Simulation summary

formula; space group; case; theory; remark; result
Ga6InAs7; R3; neutral Ga vacancy (V_Ga) (site 2 of 2), 28-site supercell; LDA; -; "calculated largest Eg near the Fermi energy 0.200 eV; calculated ε(lowest unoccupied) − ε(highest occupied) 0.000 eV"
GeSi13C2; Cm; neutral Si vacancy (V_Si) (site 8 of 10), 32-site supercell, all Δμ = 0 relative to the elemental phases; r²SCAN; -; ΔEf 1.78 eV
Ni4Mg10SrBa; C2/m; -; SCAN+rVV10; doubtful: it includes the strain energy of another functional's geometry; ΔEf -0.08 eV atom⁻¹
Al3InBAs5(11-20) surface; R3m; 5.9 Å slab; GGA-PBEsol; -; E_surf 0.54 J m-2